DFT results

crystal  symmetry  functional  result  experiment
Hf$_{3}$Cu$_{4}$Si$_{4}$  Immm, no. 71  r2SCAN  CIELAB lightness 76; CIE 1976 a* coordinate -1; CIE 1976 b* coordinate -3; C*$_{ab}$ 3  -
La2Ag3InAl4  P-4m2  r2SCAN  shear modulus of elasticity 41.9 GPa; modulus of elasticity 107 GPa; Poisson's ratio (μ) 0.28; mass density 6.26 g/cm^3; bulk modulus 79.4 GPa; universal anisotropy factor A$_{U}$ 0.42  -
ScTa$_{3}$Fe$_{8}$  R3m, no. 160  r2SCAN  Fermi-level density of states 0.75 per eV per atom  -
Mg$_{3}$H$_{5}$F  P2/m, no. 10  r2SCAN  energy separation between the two highest valence bands 0.15 eV  -
PbCu(SO4)(OH)2  P21/m  r2SCAN+U+rVV10  m(Cu) 0.72 Bohr magnetons  PbCu(SO4)(OH)2 (phase not stated): ordered moment = 0.5 μB (single crystal, for Cu, 1.7 K, approximate; incommensurate helical structure, neutron diffraction)
Sr$_{2}$Pt$_{5}$Au$_{5}$  Pmmm, no. 47  r2SCAN  ħω_p (intraband, unscreened) 4.18 eV; smallest eigenvalue of the unscreened plasma frequency tensor 3.49 eV; Q$_{LSP}$ (−ε′/ε″) at 633 nm 0.19; solar absorptance of an opaque sample 42 %; daylight transmittance of a 10 nm film 24 %; spectral width of the hyperbolic regime 0.00 eV  -
HfNiRhZn  I-4m2, no. 119  r2SCAN  density of states at the Fermi level with spin-orbit coupling 0.31 per eV per atom; E$_{coh}$ (SOC) 4.95 eV/atom  -
InGa$_{2}$F$_{9}$  P321, no. 150  r2SCAN  in-plane (ab) electron effective mass 0.55 m0; electron effective mass along c 0.49 m0  -